Zn3BeSe4 [I-42m] | DFT (r2SCAN) | longitudinal piezoelectric e constant maximised over direction: 0.04 C/m2 | maximum longitudinal piezoelectric strain constant: 0.4 pC/N | maximum shear piezoelectric charge constant: 0.9 pC/N | absolute hydrostatic piezoelectric constant dh: 0.0 pC/N | maximum g33 over all directions: 5.4 mV m/N | largest squared electromechanical coupling coefficient for thickness vibration: 0.0 %
defect chalcopyrite ZnGa2Te4 | r2SCAN+rVV10 and r2SCAN | longitudinal piezoelectric e constant maximised over direction: 0.07 C/m2 | maximum longitudinal piezoelectric strain constant: 1.2 pC/N | maximum shear piezoelectric charge constant: 2.6 pC/N | absolute hydrostatic piezoelectric constant dh: 0.0 pC/N | maximum g33 over all directions: 11.8 mV m/N | largest squared electromechanical coupling coefficient for thickness vibration: 0.1 %
AgGaTeSe [Cc] | r2SCAN+rVV10 and r2SCAN | longitudinal piezoelectric e constant maximised over direction: 0.15 C/m2 | maximum longitudinal piezoelectric strain constant: 3.6 pC/N | maximum shear piezoelectric charge constant: 9.7 pC/N | absolute hydrostatic piezoelectric constant dh: 0.6 pC/N | maximum g33 over all directions: 35.3 mV m/N | largest squared electromechanical coupling coefficient for thickness vibration: 0.3 %
SrCa3Sn4O12 [Pm] | DFT (r2SCAN) | longitudinal piezoelectric e constant maximised over direction: 0.19 C/m2 | maximum longitudinal piezoelectric strain constant: 1.0 pC/N | maximum shear piezoelectric charge constant: 2.2 pC/N | absolute hydrostatic piezoelectric constant dh: 0.2 pC/N | maximum g33 over all directions: 7.3 mV m/N | largest squared electromechanical coupling coefficient for thickness vibration: 0.1 %
TeSe2 [C2] | r2SCAN+rVV10 and r2SCAN | longitudinal piezoelectric e constant maximised over direction: 1.63 C/m2 | maximum longitudinal piezoelectric strain constant: 100 pC/N | maximum shear piezoelectric charge constant: 153 pC/N | absolute hydrostatic piezoelectric constant dh: 27.9 pC/N | maximum g33 over all directions: 285 mV m/N | largest squared electromechanical coupling coefficient for thickness vibration: 36.1 %
Ag2In2SiS6 [Cc] | DFT (r2SCAN) | longitudinal piezoelectric e constant maximised over direction: 0.40 C/m2 | maximum longitudinal piezoelectric strain constant: 9.3 pC/N | maximum shear piezoelectric charge constant: 13.2 pC/N | absolute hydrostatic piezoelectric constant dh: 2.7 pC/N | maximum g33 over all directions: 100 mV m/N | largest squared electromechanical coupling coefficient for thickness vibration: 2.9 %
CuAl5Te8 [C2] | r2SCAN+rVV10 and r2SCAN | longitudinal piezoelectric e constant maximised over direction: 0.06 C/m2 | maximum longitudinal piezoelectric strain constant: 1.0 pC/N | maximum shear piezoelectric charge constant: 2.3 pC/N | absolute hydrostatic piezoelectric constant dh: 0.1 pC/N | maximum g33 over all directions: 11.4 mV m/N | largest squared electromechanical coupling coefficient for thickness vibration: 0.1 %
MgCdSeS [P3m1] | r2SCAN+rVV10 and r2SCAN | longitudinal piezoelectric e constant maximised over direction: 0.48 C/m2 | maximum longitudinal piezoelectric strain constant: 10.3 pC/N | maximum shear piezoelectric charge constant: 15.2 pC/N | absolute hydrostatic piezoelectric constant dh: 0.4 pC/N | maximum g33 over all directions: 134 mV m/N | largest squared electromechanical coupling coefficient for thickness vibration: 3.7 %
Cu2MgSiSe2S2 [Fmm2] | DFT (r2SCAN) | longitudinal piezoelectric e constant maximised over direction: 0.32 C/m2 | maximum longitudinal piezoelectric strain constant: 4.1 pC/N | maximum shear piezoelectric charge constant: 6.6 pC/N | absolute hydrostatic piezoelectric constant dh: 1.7 pC/N | maximum g33 over all directions: 51.2 mV m/N | largest squared electromechanical coupling coefficient for thickness vibration: 1.1 %
Bi2MgTiO6 [R3] | DFT (r2SCAN) | longitudinal piezoelectric e constant maximised over direction: 4.88 C/m2 | maximum longitudinal piezoelectric strain constant: 96.3 pC/N | maximum shear piezoelectric charge constant: 185 pC/N | absolute hydrostatic piezoelectric constant dh: 29.5 pC/N | maximum g33 over all directions: 112 mV m/N | largest squared electromechanical coupling coefficient for thickness vibration: 36.6 %
Ga2TeS2 [I4_1md] | r2SCAN+rVV10 and r2SCAN | longitudinal piezoelectric e constant maximised over direction: 0.10 C/m2 | maximum longitudinal piezoelectric strain constant: 2.6 pC/N | maximum shear piezoelectric charge constant: 3.5 pC/N | absolute hydrostatic piezoelectric constant dh: 0.8 pC/N | maximum g33 over all directions: 39.5 mV m/N | largest squared electromechanical coupling coefficient for thickness vibration: 0.3 %
CdBeS2 [I-42d] | DFT (r2SCAN) | longitudinal piezoelectric e constant maximised over direction: 0.20 C/m2 | maximum longitudinal piezoelectric strain constant: 2.1 pC/N | maximum shear piezoelectric charge constant: 3.8 pC/N | absolute hydrostatic piezoelectric constant dh: 0.0 pC/N | maximum g33 over all directions: 26.9 mV m/N | largest squared electromechanical coupling coefficient for thickness vibration: 0.4 %